First-principles data

NbTaVC3 (space group Imm2), (010) face, 4.4 Å film / PBE / surface energy: 1.5 J m⁻²
L12 Ni3Pd, (111) face, 4.2 Å film / MEAM (force field) / surface energy: 1.5 J m⁻²
In3Ga2P3As2 (space group Imm2), (010) surface, 4.0 Å film / SevenNet-0 (machine-learned potential) / surface energy: 0.4 J m⁻²
Nb2AsP (space group Imm2), (010) face, 10.1 Å film / PBE (remark: doubtful: it includes the strain energy of another functional's geometry) / surface energy: 2.4 J m⁻²
CoCuO4 (space group Cmmm), (100) surface, 9.1 Å film / revPBE (remark: doubtful: it includes the strain energy of another functional's geometry) / surface energy: 0.6 J m⁻²
TiTaAl4 (space group Amm2), (010) surface, 7.7 Å film / optB88-vdW (remark: doubtful: it includes the strain energy of another functional's geometry) / surface energy: 1.8 J m⁻²
B2NP (space group R3m), (11-20) face, 8.7 Å film / LDA (remark: doubtful: it includes the strain energy of another functional's geometry) / surface energy: 0.8 J m⁻²
Li3Cl2I (space group I4/mmm), (100) face, 3.9 Å film / PBEsol / surface energy: 0.1 J m⁻²
zinc-blende cadmium sulfide (space group F-43m), (110) face, 4.2 Å film / LDA / surface energy: 0.5 J m⁻²
Al2GaInN4 (space group I-4), (100) face, 9.2 Å film / PBE / surface energy: 2.4 J m⁻²
AlInPAs (space group Cc), (010) face, 12.2 Å film / RPBE (remark: doubtful: it includes the strain energy of another functional's geometry) / surface energy: 0.5 J m⁻²
Mg5Ge (space group R32), (10-10) face, 4.7 Å film / SevenNet-l3i5 (machine-learned potential) / surface energy: 0.5 J m⁻²
AgCuAl2 (space group P4mm), (110) surface, 6.0 Å film / r²SCAN (remark: doubtful: it includes the strain energy of another functional's geometry) / surface energy: 1.1 J m⁻²
PtSeTe (space group P3m1), (11-20) face, 5.9 Å film / PBEsol / surface energy: 0.9 J m⁻²
AlSb (aluminum antimonide), (110) face, 8.8 Å film / r²SCAN / surface energy: 0.7 J m⁻²
AgSe (space group C2/c), (010) surface, 6.2 Å film / LDA / surface energy: 0.8 J m⁻²
Al4Ag3 (space group C2/m), (100) face, 11.4 Å film / MACE-MPA-0 (machine-learned potential) / surface energy: 0.8 J m⁻²
Ni2MnGa (space group I4/mmm), (100) surface, 5.6 Å film / r²SCAN (remark: doubtful: it includes the strain energy of another functional's geometry) / surface energy: 1.9 J m⁻²
RuGe (space group Pm-3m), (110) face, 4.2 Å film / PET-OMAD-S (machine-learned potential) / surface energy: 1.5 J m⁻²
PdAg3 (space group I4/mmm), (100) surface, 8.2 Å film / PBEsol (remark: doubtful: it includes the strain energy of another functional's geometry) / surface energy: 1.3 J m⁻²
HgK2As (space group P6_3/mmc), (10-10) face, 13.5 Å film / PBE (remark: doubtful: it includes the strain energy of another functional's geometry) / surface energy: 0.0 J m⁻²
Pt2YSi2 (space group P4/nmm), (100) face, 8.4 Å film / PET-MAD-S 1.6 (machine-learned potential) / surface energy: 1.4 J m⁻²
Al4Sr (space group I4/mmm), (100) face, 8.8 Å film / PET-OMat-S (machine-learned potential) / surface energy: 0.8 J m⁻²
NiTiSi (space group F-43m), (110) face, 7.9 Å film / PET-OMat-S (machine-learned potential) / surface energy: 2.3 J m⁻²